DFT results

Crystal  Space group  System  Theory  Remark  Substitution energy [eV]
Cs2PdSb2  C2/c  Cu replacing Pd (Cu_Pd), 1 in 6  hybrid DFT (HSE06)  doubtful: it includes the strain energy of another functional's geometry  1.52
Al2MnO8W  Cmmm  Mg replacing Al (Mg_Al), 1 in 4  DFT (r2SCAN)  -  2.93